{"formula": "amorphous indium gallium oxide with an atomic In:Ga ratio of 1:1", "case": "In atom (neighbours O at 2.08, 2.15, 2.16, 2.22 and 2.44 Å; H at 1.82 Å; nearest metal Ga at 3.03 Å; 1.82 Å from the defect) at an O vacancy holding one H (charge -1; as H on metal; the missing O was bonded to 3 In and 1 Ga; nearest metals In at 1.6 Å, Ga at 1.7 Å, In at 2.4 Å, In at 2.4 Å and Ga at 3.6 Å)", "xc": "LAK ΔSCF on r2SCAN geometries", "remark": "not checked against measurements; a learned potential made the glass; metals trap two of the electrons, and in HSE06 such forms are almost never as stable as charge +1; without the cell's charged background, about 0.2 eV higher per unit of positive charge", "In 3d XPS binding energy shift vs. the mean over In atoms in the defect-free film [eV]": 0.00}
{"formula": "SiHI2_ad on the mixed Co–Si termination of CoSi(100) already covered by Si adatoms at an areal density of 13.7 nm⁻²", "case": "surface cell area 1.17 nm²", "xc": "rev-vdW-DF2", "remark": "this method missed its lab check on clean surfaces", "formation energy referenced to gas-phase HI, SiH4 and H2 [eV]": -2.49, "adsorption energy difference from the bare surface (positive if weaker) [eV]": 1.35}
{"formula": "In vacancy near the HfO2/InAs(001) interface with In termination", "case": "3.5 Å into the InAs from interface 2, the lower cation-terminated (001) face of InAs against HfO2, at a site bonded to 4 As", "xc": "TASK", "remark": "one site in one model; the defect moves or rebonds away from this site; not converged with the cell's size; the same calculation in HSE06 missed its lab check", "effective correlation energy U for defect charge q = 0 [eV]": -1.14}
{"formula": "In-doped Σ7 (0001) twist grain boundary in hcp Ru", "case": "1.33 nm² per solute atom", "xc": "DFT (r2SCAN)", "remark": "this method missed its lab check", "solute binding energy at the most stable site relative to a substitutional site in bulk Ru, negative if bound [eV]": -0.84}
{"formula": "unfunctionalized (10-10) face of ZnO in the wurtzite structure", "case": "surface Zn atom (bonded to 3 O, and to O of the adsorbate; level with the adsorbate-free surface's top heavy atom) beside reacted acetic acid (split into C2H3O2 (on Zn) and H (on O)), coverage 0.75 × 10¹⁴ cm⁻²", "xc": "r2SCAN ΔSCF on r2SCAN+rVV10 geometries", "remark": "its calibration, in a metal, may not carry over; other products may be lower", "Zn 2p3/2 core ionization energy (relative to the vacuum level of the surface with no adsorbate, calibrated using one experimental peak) [eV]": 1026.68}
{"formula": "reaction Ni(tmeda)Cl2(g) + CH3CH2OH(g) → Ni(s) + tmeda(g) + CH3CHO(g) + 2 HCl(g)", "case": "tmeda: tetramethylethylenediamine", "xc": "optB88-vdW//rev-vdW-DF2", "remark": "this method missed its lab check, putting depositions too far uphill", "electronic contribution to the reaction energy [eV]": 1.67, "reaction free energy at 200 °C with each gas at 1 bar [eV]": -0.23, "reaction free energy at 300 °C with each gas at 1 bar [eV]": -0.55, "reaction free energy at 400 °C with each gas at 1 bar [eV]": -0.87}
{"formula": "4H-SiC(000-1):H (1 ML H on the top C layer) after substitution of 1.0 H nm⁻² by I", "case": "reaction H(surface) + HI(g) → I(surface) + H2(g), 0.98 nm² surface cell", "xc": "rev-vdW-DF2//r2SCAN+rVV10", "remark": "r2SCAN+rVV10 missed its lab check on metals; on the hexagonally stacked one of this polytype's two terraces", "mean energy of reaction for building up this coverage from zero [eV]": 0.19}
{"formula": "Al on Sn's site in free-standing monolayer SnSe (puckered)", "xc": "rev-vdW-DF2", "remark": "such values missed their lab check", "(1+/0) CTL above the VBM [eV]": 0.78, "(1+/0) CTL below the CBM [eV]": 0.23, "absolute (+1/0) transition level (vacuum level = 0) [eV]": -3.75}